Calculated properties

r²SCAN+rVV10 run on polar orthorhombic (Pca21) Hf0.5Zr0.5O2 with La on 6.25% of the cation sites, Ge on 3.12% of the cation sites and compensating vacancies on 1.56% of the O sites, stress-free, one quasi-random Zr15Hf14La2GeO63 cell (remark: not checked against measurements) finished: Hill-averaged bulk modulus = 202 GPa, modulus of rigidity (Hill average) = 95 GPa
r²SCAN+rVV10 run on tetragonal (P42/nmc) HfO2 with Lu on 6.25% of the cation sites and Ta on 6.25% of the cation sites, stress-free, one quasi-random Hf28Lu2Ta2O64 cell (remark: not checked against measurements; the tetragonal cell is distorted, and is tetragonal only on average) finished: Hill-averaged bulk modulus = 199 GPa, modulus of rigidity (Hill average) = 58 GPa
r²SCAN+rVV10 run on Lu/Nb co-substituted Pca2₁ HfO2 (Lu on 12.5% of cation sites, Nb on 12.5% of cation sites), fully relaxed Hf24Lu4Nb4O64 supercell, one special quasi-random structure (remark: not checked against measurements) finished: Hill-averaged bulk modulus = 211 GPa, modulus of rigidity (Hill average) = 113 GPa
PBEsol run on Pca2₁ HfO2 with Ce on 12.5% of cation sites, the dopants filling neighbouring cation planes one after another along b, Hf28Ce4O64 supercell, zero stress (remark: not checked against measurements) finished: Hill-averaged bulk modulus = 215 GPa, modulus of rigidity (Hill average) = 102 GPa
r²SCAN+rVV10 run on tetragonal P42/nmc HfO2 co-doped with Sc on 6.25% of cation sites and F on 3.12% of anion sites, fully relaxed Hf30Sc2O62F2 supercell, one special quasi-random structure (remark: not checked against measurements) finished: Hill-averaged bulk modulus = 186 GPa, modulus of rigidity (Hill average) = 51 GPa
HSE06 run on polar orthorhombic (Pca21) HfO2 with Nb on 3.12% of the cation sites and N on 1.56% of the anion sites, stress-free, one quasi-random Hf31NbO63N cell (remark: not checked against measurements) finished: Hill-averaged bulk modulus = 218 GPa, modulus of rigidity (Hill average) = 118 GPa
r2SCAN run on Ce-substituted Pca2₁ Hf0.5Zr0.5O2, 6.25% of cation sites, fully relaxed Hf15Zr15Ce2O64 supercell, one special quasi-random structure (remark: not checked against measurements) finished: Hill-averaged bulk modulus = 210 GPa, modulus of rigidity (Hill average) = 107 GPa
r²SCAN+rVV10 run on monoclinic (P21/c) ZrO2 with Gd on 12.5% and Ce on 6.25% of cation sites and compensating vacancies on 3.12% of O sites, fully relaxed Zr26Gd4Ce2O62 supercell, one special quasi-random structure (remark: not checked against measurements) finished: Hill-averaged bulk modulus = 175 GPa, modulus of rigidity (Hill average) = 75 GPa
r²SCAN+rVV10 run on Ga/Nb co-substituted Pca2₁ Hf0.5Zr0.5O2 (Ga on 12.5% of cation sites, Nb on 12.5% of cation sites), fully relaxed Hf12Zr12Ga4Nb4O64 supercell, one special quasi-random structure (remark: not checked against measurements; uncertain, as one strain is very soft) finished: Hill-averaged bulk modulus = 163 GPa, modulus of rigidity (Hill average) = 91 GPa
r²SCAN+rVV10 run on tetragonal (P42/nmc) HfO2 with La on 3.12% of the cation sites and F on 1.56% of the anion sites, stress-free, one quasi-random Hf31LaO63F cell (remark: not checked against measurements; the tetragonal cell is distorted, and is tetragonal only on average) finished: Hill-averaged bulk modulus = 190 GPa, modulus of rigidity (Hill average) = 60 GPa
HSE06 run on polar Pca2₁ phase of ZrO2 with 6.25 cat.% Ga and F on 3.12% of anion sites, fully relaxed Zr30Ga2O62F2 supercell, one special quasi-random structure (remark: not checked against measurements) finished: Hill-averaged bulk modulus = 189 GPa, modulus of rigidity (Hill average) = 95 GPa
PBEsol run on Ti-substituted Pca2₁ HfO2, 9.38% of cation sites, fully relaxed Hf29Ti3O64 supercell, one special quasi-random structure (remark: not checked against measurements) finished: Hill-averaged bulk modulus = 180 GPa, modulus of rigidity (Hill average) = 105 GPa
r2SCAN run on 12.5 cat% Y-doped polar orthorhombic ZrO2 (Pca21) with charge-compensating vacancies on 3.12% of the oxygen sites and dopants sequentially filling neighboring cation layers perpendicular to the c axis, Zr28Y4O62 supercell, zero stress (remark: not checked against measurements; the polar phase is strongly distorted) finished: Hill-averaged bulk modulus = 196 GPa, modulus of rigidity (Hill average) = 85 GPa
r²SCAN+rVV10 run on polar orthorhombic (Pca21) ZrO2 with La on 6.25% of the cation sites and Nb on 6.25% of the cation sites, stress-free, one quasi-random Zr28La2Nb2O64 cell (remark: not checked against measurements) finished: Hill-averaged bulk modulus = 195 GPa, modulus of rigidity (Hill average) = 100 GPa
r2SCAN run on Ce-substituted Pca2₁ HfO2, 6.25% of cation sites, fully relaxed Hf30Ce2O64 supercell, one special quasi-random structure (remark: not checked against measurements) finished: Hill-averaged bulk modulus = 217 GPa, modulus of rigidity (Hill average) = 112 GPa
PBEsol run on Al/Nb co-substituted Pca2₁ HfO2 (Al on 12.5% of cation sites, Nb on 12.5% of cation sites), fully relaxed Hf24Al4Nb4O64 supercell, one special quasi-random structure (remark: not checked against measurements; uncertain, as one strain is very soft) finished: Hill-averaged bulk modulus = 133 GPa, modulus of rigidity (Hill average) = 77 GPa
HSE06 run on La–Al co-doped polar o-phase HfO2 (Pca2_1) with La on 6.25% and Al on 6.25% of cation sites, compensated by vacancies on 3.12% of O sites, fully relaxed Hf28La2Al2O62 supercell, one special quasi-random structure (remark: not checked against measurements; the polar phase is strongly distorted) finished: Hill-averaged bulk modulus = 170 GPa, modulus of rigidity (Hill average) = 79 GPa
r²SCAN+rVV10 run on P42/nmc tetragonal Hf0.5Zr0.5O2, Ba on 9.38% of cation sites, compensating O vacancies on 4.69% of O sites, fully relaxed Zr15Hf14Ba3O61 supercell, one special quasi-random structure (remark: not checked against measurements; the tetragonal cell is distorted, and is tetragonal only on average) finished: Hill-averaged bulk modulus = 169 GPa, modulus of rigidity (Hill average) = 74 GPa
LDA run on Y–Gd co-doped polar o-phase ZrO2 (Pca2_1) with Y on 6.25% and Gd on 6.25% of cation sites, compensated by vacancies on 3.12% of O sites, fully relaxed Zr28Y2Gd2O62 supercell, one special quasi-random structure (remark: not checked against measurements; a more distorted form of the stress-free polar phase is lower) finished: Hill-averaged bulk modulus = 213 GPa, modulus of rigidity (Hill average) = 86 GPa
LDA run on polar orthorhombic HfO2 containing Si on 3.12% of cation sites and uncompensated V_O on 3.12% of O sites, fully relaxed Hf31SiO62 supercell, one special quasi-random structure (remark: not checked against measurements) finished: Hill-averaged bulk modulus = 226 GPa, modulus of rigidity (Hill average) = 112 GPa
r²SCAN+rVV10 run on In/Ta co-doped tetragonal ZrO2 (P42/nmc) with 3.12% In and 3.12% Ta on the cation sites, fully relaxed Zr30InTaO64 supercell, one special quasi-random structure (remark: not checked against measurements) finished: Hill-averaged bulk modulus = 188 GPa, modulus of rigidity (Hill average) = 57 GPa
r²SCAN+rVV10 run on Si-substituted Pca2₁ HfO2, 3.12% of cation sites, fully relaxed Hf31SiO64 supercell, one special quasi-random structure (remark: not checked against measurements) finished: Hill-averaged bulk modulus = 205 GPa, modulus of rigidity (Hill average) = 107 GPa
LDA run on indium-doped HfO2 in the polar Pca2_1 phase, In on 6.25% of cation sites with compensating V_O on 1.56% of O sites, fully relaxed Hf30In2O63 supercell, one special quasi-random structure (remark: not checked against measurements) finished: Hill-averaged bulk modulus = 234 GPa, modulus of rigidity (Hill average) = 111 GPa
LDA run on Sc/W co-substituted Pca2₁ HfO2 (Sc on 6.25% of cation sites, W on 3.12% of cation sites), fully relaxed Hf29Sc2WO64 supercell, one special quasi-random structure (remark: not checked against measurements) finished: Hill-averaged bulk modulus = 231 GPa, modulus of rigidity (Hill average) = 117 GPa
r²SCAN+rVV10 run on Al:HfO2, monoclinic P21/c, with Al on 6.25% of cation sites, compensating V_O on 1.56% and uncompensated V_O on 1.56% of O sites, fully relaxed Hf30Al2O62 supercell, one special quasi-random structure (remark: not checked against measurements) finished: Hill-averaged bulk modulus = 192 GPa, modulus of rigidity (Hill average) = 94 GPa
r²SCAN+rVV10 run on polar orthorhombic (Pca21) ZrO2 with N on 1.56% of the anion sites and F on 1.56% of the anion sites, Zr32O62NF supercell, zero stress (remark: not checked against measurements) finished: Hill-averaged bulk modulus = 213 GPa, modulus of rigidity (Hill average) = 109 GPa
r²SCAN+rVV10 run on yttrium-doped Hf0.25Zr0.75O2 in the polar Pca2_1 phase, Y on 12.5% of cation sites with compensating V_O on 3.12% of O sites, fully relaxed Zr21Hf7Y4O62 supercell, one special quasi-random structure (remark: not checked against measurements; a more distorted form of the stress-free polar phase is lower) finished: Hill-averaged bulk modulus = 208 GPa, modulus of rigidity (Hill average) = 87 GPa
HSE06 run on polar orthorhombic (Pca21) ZrO2 with Y on 6.25% of the cation sites and compensating vacancies on 1.56% of the O sites, with the dopants filling adjacent cation planes in turn, normal to the polar phase's b axis, Zr30Y2O63 supercell, zero stress (remark: not checked against measurements) finished: Hill-averaged bulk modulus = 200 GPa, modulus of rigidity (Hill average) = 99 GPa
r2SCAN run on polar orthorhombic (Pca21) HfO2 with Ba on 3.12% of the cation sites and Nb on 6.25% of the cation sites, stress-free, one quasi-random Hf29Nb2BaO64 cell (remark: not checked against measurements) finished: Hill-averaged bulk modulus = 201 GPa, modulus of rigidity (Hill average) = 107 GPa
HSE06 run on polar Pca2₁ phase of HfO2 with 12.5 cat.% Nb and N on 6.25% of anion sites, fully relaxed Hf28Nb4O60N4 supercell, one special quasi-random structure (remark: not checked against measurements) finished: Hill-averaged bulk modulus = 218 GPa, modulus of rigidity (Hill average) = 117 GPa
r²SCAN+rVV10 run on Pca2₁ ZrO2 with Ge on 6.25% of cation sites, the dopants filling neighbouring cation planes one after another along b, Zr30Ge2O64 supercell, zero stress (remark: not checked against measurements) finished: Hill-averaged bulk modulus = 200 GPa, modulus of rigidity (Hill average) = 90 GPa
LDA run on polar orthorhombic (Pca21) ZrO2 with Sn on 3.12% of the cation sites and uncompensated vacancies on 1.56% of the O sites, stress-free, one quasi-random Zr31SnO63 cell (remark: not checked against measurements) finished: Hill-averaged bulk modulus = 210 GPa, modulus of rigidity (Hill average) = 104 GPa